DFT results

- ordered Sn0.25Ge0.75Se0.5Te0.5(010) surface (Cm), t_film = 4.1 Å: PET-OMat-S (machine-learned potential) surface formation energy 0.16 J/m2
- rutile SnO2 (P42/mnm), (100) surface, 4.8 Å film: GGA-PBEsol surface formation energy 1.27 J/m2
- Ge2 Pd2 Sr1(100) surface (I4/mmm), t_film = 6.5 Å: GGA-PBEsol surface formation energy 1.04 J/m2
- AuGa2 (Fm-3m), (110) surface, 6.6 Å film: PBE+D3 (remark: doubtful: it includes the strain energy of another functional's geometry) surface formation energy 1.00 J/m2